crystal  case  theory  remark  activation energy relative to the separately adsorbed reactants [eV]
Ir(100) surface reaction Ir(cod)* + O* → Ir(cyclo[CH2CH2CHCHCH2CHCHCH])* + OH*  cod: 1,5-cyclooctadiene  rev-vdW-DF2  this method missed its lab check  1.08
step in which adsorbed TiI4 and adsorbed SiI3 react to give adsorbed TiI3 and adsorbed SiI4 on Si/Ti-terminated Ti5Si3(0001)  -  r2SCAN+rVV10//rev-vdW-DF2  the same calculation in rev-vdW-DF2 missed its lab check; run without spin, with rev-vdW-DF2's change with spin added; the program warned about an electronic state; the barrier may be far too high, as the path may not begin at the reactant's lowest pose  3.68